Computed values

Q: What does r2SCAN+rVV10 give for one Ne atom in amorphous SiO₂ structure of typical density obtained via bond-switching moves (at the transition state in the bottleneck of one simulation cell, within a ring of 7 Si and 7 O, centered 2.39 Å from the nearest atom of the unperturbed glass, shortest contact Ne···O 2.49 Å) (remark: the glass is a bond-switching model; the top is approximate, as no saddle converged)?
A: The net Bader charge of the neon atom is -0.03 e, the maximum displacement d_max of any glass atom is 0.11 Å and the ΔE_strain of the amorphous host is 0.04 eV.

Q: What does r2SCAN+rVV10 give for one Ne atom in amorphous TiO2 (at one cell's lowest site, centred 2.43 Å from the nearest atom of the undisturbed glass, closest contact Ne to O 2.56 Å, at rest) (remark: a learned potential made the glass)?
A: The net Bader charge of the neon atom is -0.04 e, the maximum displacement d_max of any glass atom is 0.13 Å and the ΔE_strain of the amorphous host is 0.04 eV.

Q: What does r2SCAN+rVV10 give for one Ne atom in amorphous-phase AlN (lowest-energy interstitial site of one cell, centre 1.57 Å from the nearest pristine host atom, shortest contact with the host Ne···Al 2.26 Å, static configuration) (remark: a learned potential made the glass; bonds of the glass change; counted from a lower form of the glass)?
A: The net Bader charge of the neon atom is -0.10 e, the maximum displacement d_max of any glass atom is 1.51 Å and the ΔE_strain of the amorphous host is 0.26 eV.

Q: What does r2SCAN+rVV10 give for one Ne atom in SiO₂ (amorphous, Si:OH = 6:1, model formula Si₃₆O₇₅H₆) (lowest-energy interstitial site of one cell, centre 3.15 Å from the nearest pristine host atom, shortest contact with the host Ne···O 3.15 Å, static configuration) (remark: the glass is a bond-switching model)?
A: The net Bader charge of the neon atom is -0.01 e, the maximum displacement d_max of any glass atom is 0.03 Å and the ΔE_strain of the amorphous host is 0.00 eV.

Task: estimate the r2SCAN+rVV10 result for one Ne atom in amorphous Si4O5N2 (at one cell's bottleneck, in a ring of 7 Si, 3 N and 4 O atoms, centred 2.2 Å from the nearest atom of the undisturbed glass, closest contact Ne to O 2.40 Å, at the transition state) (remark: a learned potential made the glass).
Answer: net Bader charge of the neon atom -0.03 e, maximum displacement d_max of any glass atom 0.21 Å and ΔE_strain of the amorphous host 0.10 eV

Q: What does r2SCAN+rVV10 give for one Ne atom in hydrogenated amorphous SiC with 42 atomic percent hydrogen (simulated as Si₄₀C₄₄H₆₀) (one cell's permeation bottleneck, transition state, inside a 11 Si/11 C ring, center 1.62 Å from the nearest original glass atom position, tightest contact 2.01 Å from Ne to H) (remark: the glass is a bond-switching model)?
A: The net Bader charge of the neon atom is -0.05 e, the maximum displacement d_max of any glass atom is 0.75 Å and the ΔE_strain of the amorphous host is 0.36 eV.

Task: estimate the r2SCAN+rVV10 result for one Ne atom in fluorosilicate glass (SiOF) with 7% F (modelled as Si36F8O68) (at one cell's lowest site, centred 3.12 Å from the nearest atom of the undisturbed glass, closest contact Ne to F 3.14 Å, at rest) (remark: the glass is a bond-switching model).
Answer: net Bader charge of the neon atom -0.01 e, maximum displacement d_max of any glass atom 0.03 Å and ΔE_strain of the amorphous host 0.00 eV